a-InZnO (In:Zn = 1:1), Zn atom (bonded to 3 O and 1 H; to 4 O without the defect; 1.78 Å from the defect) at an O vacancy with one H 2.3 Å away (charge -1; as H on metal; the missing O was bonded to 1 In and 3 Zn; the metals nearest to the vacant site are In at 1.9 Å, Zn at 2.0 Å, Zn at 2.2 Å, Zn at 2.2 Å and In at 3.0 Å)
functional: r2SCAN
remark: such values missed their lab check; a learned potential made the glass; it may ionize in a larger cell; metals trap two of the electrons, and in HSE06 such forms are almost never as stable as charge +1
C_Q(⁶⁷Zn): 21.8 MHz
quadrupolar asymmetry: 0.81

amorphous Ga-Zn oxide (Ga:Zn = 1:1), Zn atom (bonded to 4 O at 1.91 to 2.08 Å) (the higher in coupling of 2 such), defect-free, quenched sample 8
functional: LAK on r²SCAN geometries
remark: such values missed their lab check; a learned potential made the glass
C_Q(⁶⁷Zn): 25.1 MHz

amorphous InGaZnO4 (a-InGaZnO4), Zn atom (bonded to 4 O; 3.40 Å from the defect) at interstitial H (charge +1; as a hydroxyl; nearest metals Ga at 2.6 Å, In at 2.7 Å, In at 2.7 Å, Ga at 3.0 Å and Zn at 3.4 Å)
functional: LAK on r²SCAN geometries
remark: such values missed their lab check; a learned potential made the glass; includes a lasting rearrangement of the glass
C_Q(⁶⁷Zn): 27.9 MHz

amorphous In-Zn oxide (In:Zn = 1:3), Zn atom (bonded to 4 O; 3.56 Å from the defect) at two interstitial H from a split H2 (charge 0; as one H on metal and a hydroxyl; the metals nearest to either H are Zn at 1.6 Å, Zn at 2.3 Å, Zn at 2.4 Å, Zn at 2.4 Å and Zn at 2.6 Å)
functional: LAK on r²SCAN geometries
remark: such values missed their lab check; a learned potential made the glass
C_Q(⁶⁷Zn): -14.8 MHz

a-GaZnO (Ga:Zn = 1:2), Zn atom (bonded to 4 O; 3.95 Å from the defect) at an O vacancy holding two H (charge +2; as one H on metal and a hydroxyl; the missing O was bonded to 1 Ga and 3 Zn; nearest metals Ga at 1.7 Å, Zn at 2.3 Å, Zn at 2.8 Å, Zn at 3.0 Å and Zn at 3.4 Å)
functional: HSE06 on r²SCAN geometries
remark: such values missed their lab check; a learned potential made the glass; the sign means little, as η is near 1
C_Q(⁶⁷Zn): -41.5 MHz

amorphous InGaZnO_x (In/Ga/Zn molar ratio 1/1/4), Zn atom (bonded to 5 O; to 4 O without the defect; 2.64 Å from the defect) at interstitial H (charge -1; as a hydroxyl; nearest metals Ga at 2.5 Å, Zn at 2.6 Å, Zn at 2.6 Å, Zn at 2.9 Å and Ga at 2.9 Å)
functional: r2SCAN
remark: such values missed their lab check; a learned potential made the glass; it may ionize in a larger cell; metals trap two of the electrons, and in HSE06 such forms are almost never as stable as charge +1; the sign means little, as η is near 1
C_Q(⁶⁷Zn): 19.2 MHz
quadrupolar asymmetry: 0.95

a-GaZnO (Ga:Zn = 1:5), Zn atom (bonded to 5 O; 2.60 Å from the defect) at interstitial H (charge +1; as a hydroxyl; nearest metals Zn at 2.4 Å, Zn at 2.5 Å, Zn at 2.6 Å, Zn at 2.8 Å and Zn at 2.8 Å)
functional: r2SCAN
remark: such values missed their lab check; a learned potential made the glass
C_Q(⁶⁷Zn): 15.6 MHz
quadrupolar asymmetry: 0.42

a-InZnO (In:Zn = 1:5), Zn atom (bonded to 4 O at 1.96 to 2.03 Å), defect-free quenched configuration #4
functional: LAK on r²SCAN geometries
remark: such values missed their lab check; a learned potential made the glass
C_Q(⁶⁷Zn): -20.4 MHz